Computed values

r2SCAN+D3(BJ)-ATM gives an osmium substitutional on iridium in CaIrO₄ [P2₁/c] (site fraction 1/4) (remark: doubtful: it includes the strain energy of another functional's geometry) a ΔE_sub of -1.95 eV.

r2SCAN+SOC predicts that the (110) surface of Ta2Pd3 [I4/mmm] (4.0 Å film) has an electron work function of 4.26 eV.

DFT-r2SCAN gives C15 TaCo₂ [Fd3̄m] a density of states N(E) averaged over approximately E_F ± 0.4 eV of 1.010 states/eV per atom, a spin polarization around the Fermi energy of 4.97 % and a maximum atom-resolved spin moment of 1.458 μ_B.

HISS predicts that a neutral carbon monovacancy (site 2 of 2) in Nb₂CN [P3m1] (32 atoms/cell) has a density of states N(E) averaged over approximately E_F ± 0.4 eV of 0.308 states/eV per atom.

DFT-r2SCAN predicts that Nb₃Au [P4/mmm] has a density of states N(E) averaged over approximately E_F ± 0.4 eV of 0.870 states/eV per atom.

r2SCAN+rVV10 gives a 2D sheet of NbS₂ [R3̄m] (thickness of 4 layers) an electron work function of 5.44 eV.

DFT-HSE06 predicts that the (001) facet of Ti₅MnIr₆ [P2/m] (19.8 Å thick layer) (remark: not the ground state) has a density of states N(E) averaged over approximately E_F ± 0.2 eV of 0.372 states/eV per atom, a spin polarization around the Fermi energy of -16.57 % and a maximum atom-resolved spin moment of 4.206 μ_B.

PET-OMat-S (machine-learned potential) gives HgZn₄STe₄ [R3m] a bulk modulus B_0 of 43 GPa.

DFT-r2SCAN gives the (100) facet of CdZn₃O₄ [I4̄2m] (7.0 Å thick layer) a ⟨d_NN⟩ of 1.898 Å, a distance between the top and bottom atomic planes of the slab of 6.794 Å and a minimum distance between any two atoms of 1.793 Å.

DFT-r2SCAN gives Sb substituting for Co in Co [Fm-3m] (1 in 27) a ΔE_sub of 1.35 eV.

PET-OMat-S (machine-learned potential) predicts that Ti2Mn3Si [P63/mmc] has a ΔE_f of -0.54 eV atom⁻¹.

DFT-PBEsol gives the (101̄0) facet of Mg₂Tl [P6̄2m] (21.1 Å thick layer) a specific surface energy of 0.66 J m-2.

DFT-PBEsol predicts that a neutral silicon monovacancy (next to 3 Ge, 2 Mo, 2 Si and 3 W) in W₂MoGe₃Si₃ [Cm] (27 atoms/cell) has a density of states N(E) averaged over approximately E_F ± 0.4 eV of 0.360 states/eV per atom.

AM05 predicts that an iridium substitutional on rhodium in RhAl₃ [P4₂/mnm] (site fraction 1/8) has a density of states N(E) averaged over approximately E_F ± 0.4 eV of 0.223 states/eV per atom.

DFT-HSE06 gives I substituting for Te (next to 1 Bi and 5 Sn) in Sn4BiTe5 [I4/m] (1 in 15) a ΔE_sub of 0.50 eV.

PET-OMAD-S (machine-learned potential) predicts that MgSc₂Ir [P4/mmm] (remark: doubtful: it relaxed to a cell whose proportions differ from the given one's by over 8%) has a bulk modulus B_0 of 63 GPa.

DFT-HSE06 gives a magnesium substitutional on calcium in CaWO₄ [I4₁/a] (Mg doping level: 25%) a calculated largest spacing between adjacent energy levels near the Fermi level of 5.537 eV and a calculated electronic gap between occupied and empty levels of 5.537 eV.

DFT-r2SCAN predicts that the (110) facet of AuGa [Pnma] (9.3 Å thick layer) has a calculated VBM–CBM gap of 0.00 eV. When bulk AuGa (B31, Pnma) is measured, the band gap is 0 eV (a metal, no gap).

DFT-r2SCAN gives the (112̄0) facet of LuCuO₂ [R3̄m] (6.8 Å thick layer) a specific surface energy of 1.16 J m-2.

DFT-r2SCAN gives an aluminum substitutional on germanium in Fe₂Co₅Ge [Pbam] (site fraction 1/4) a ΔE_sub of -0.66 eV.

SevenNet-l3i5 (machine-learned potential) gives Y₄Mg₆SiGe₃ [P1] a ΔH_mix relative to Y₂Mg₃Si₂ (C2/m) and Y₂Mg₃Ge₂ (C2/m) of -1.254 meV atom⁻¹.

r2SCAN+D3(BJ) predicts that a 2D sheet of V₂O₅ [P2₁/c] (1L) has an electron effective mass m* of 0.82 m_0.

DFT-PBEsol predicts that a neutral Zn vacancy in YCuZnAl2 [I4mm] (25-atom cell, from the pure elements) has a defect formation enthalpy ΔH_f of 1.53 eV.

DFT-HSE06 predicts that a 2D sheet of SiTe₂ has a calculated largest spacing between adjacent energy levels near the Fermi level of 2.292 eV and a calculated electronic gap between occupied and empty levels of 2.292 eV.